{"formula": "β-gallium selenide", "case": "nanosheet, 2L", "xc": "DFT-LDA", "electron affinity (EA) [eV]": 4.37, "experimental value": "GaSe (phase not stated): electron affinity 3.35 eV"}
{"formula": "(11-20) ordered PbS0.5Se0.5 surface", "sg": "R-3m", "case": "4.2 Å thick film", "xc": "GGA-PBEsol", "electron affinity (EA) [eV]": 3.21}
{"formula": "(10-10) wurtzite zinc telluride surface", "case": "3.8 Å thick film", "xc": "GGA-PBE", "electron affinity (EA) [eV]": 3.29, "experimental value": "ZnTe (cubic, F-43m): electron affinity 3.5 eV"}
{"formula": "(1 0 0) scandium oxide surface", "sg": "C2/m", "case": "16.9 Å thick film", "xc": "HSE06 hybrid DFT", "electron affinity (EA) [eV]": 2.02}
{"formula": "YScInN3", "case": "slab cut parallel to the (010) plane, about 7 Å thick, orientation given in the ordered crystal's axes, with gallium in place of the outermost yttrium", "xc": "SCAN", "electron affinity (EA) [eV]": 4.21}
{"formula": "(11-20) Ga2NP surface", "sg": "P3m1", "case": "7.0 Å thick film", "xc": "r2SCAN meta-GGA", "electron affinity (EA) [eV]": 4.12}
{"formula": "SnSiO4", "sg": "Cmmm", "case": "(010) surface, 6.4 Å film", "xc": "r2SCAN meta-GGA", "electron affinity (EA) [eV]": 5.47}
{"formula": "(1 0 0) sodium tellurite surface", "sg": "Pma2", "case": "15.9 Å thick film", "xc": "r2SCAN meta-GGA", "electron affinity (EA) [eV]": 1.30}
{"formula": "(1 1 0) xenotime yttrium phosphate surface", "case": "4.9 Å thick film", "xc": "GGA-PBEsol", "electron affinity (EA) [eV]": 2.86}
{"formula": "boron nitride", "case": "Si incorporated on the N sublattice (SiN) in a sheet, 1 of 16 replaced", "xc": "r2SCAN meta-GGA", "remark": "doubtful", "electron affinity (EA) [eV]": 4.18}
{"formula": "(1 1 0) rock-salt magnesium selenide surface", "case": "11.7 Å thick film", "xc": "LAK", "electron affinity (EA) [eV]": 3.47}
{"formula": "(1 0 0) ordered Ga0.2Al0.8As surface", "sg": "I-4", "case": "4.5 Å thick film", "xc": "GGA-PBEsol", "electron affinity (EA) [eV]": 4.61}
{"formula": "(1 1 0) ordered Hf0.5Ti0.5O2 surface", "sg": "I41/amd", "case": "7.2 Å thick film", "xc": "GGA-PBE", "electron affinity (EA) [eV]": 4.51}
{"formula": "(1 1 0) ordered InP0.5As0.5 surface", "sg": "I-42d", "case": "8.6 Å thick film", "xc": "GGA-PBE", "electron affinity (EA) [eV]": 4.08}
{"formula": "chromium tribromide", "sg": "R-3", "case": "nanosheet, 1-layer", "xc": "DFT-LDA", "electron affinity (EA) [eV]": 4.98}
{"formula": "(11-20) ordered Mg0.5Zn0.5Se surface", "sg": "P3m1", "case": "8.3 Å thick film", "xc": "PBE+D3(BJ)", "electron affinity (EA) [eV]": 3.39}
{"formula": "CdHgS2", "sg": "P3m1", "case": "(11-20) surface, 4.2 Å film", "xc": "HSE06@PBE", "electron affinity (EA) [eV]": 3.73}
{"formula": "BiSbSe3", "sg": "R3m", "case": "sheet, 1 layer", "xc": "PBEsol+D3", "remark": "doubtful", "electron affinity (EA) [eV]": 4.93}
{"formula": "ScIn2AlN4", "case": "(010) film, about 8 Å thick (on the ordered crystal's own axes), with Sb for the outermost N", "xc": "GGA-PBE", "electron affinity (EA) [eV]": 4.40}
{"formula": "(1 1 0) ordered PbSe0.5Te0.5 surface", "sg": "Pmc21", "case": "6.3 Å thick film", "xc": "GGA-PBE", "electron affinity (EA) [eV]": 3.46}
{"formula": "(11-20) ordered In0.5Ga0.5Sb surface", "sg": "P3m1", "case": "4.5 Å thick film", "xc": "RPBE", "electron affinity (EA) [eV]": 3.60}
{"formula": "(11-20) ordered AlAs0.25Sb0.75 surface", "sg": "R3m", "case": "4.3 Å thick film", "xc": "PBE+D3(BJ)", "electron affinity (EA) [eV]": 3.68}
{"formula": "(1 1 0) B1 barium oxide surface", "case": "9.8 Å thick film", "xc": "GGA-PBE", "electron affinity (EA) [eV]": 1.28, "experimental value": "BaO (Fm-3m): electron affinity 1.3 eV"}
{"formula": "PbHgS2", "sg": "R3m", "case": "(11-20) surface, 8.2 Å film", "xc": "HSE06@PBE", "electron affinity (EA) [eV]": 3.57}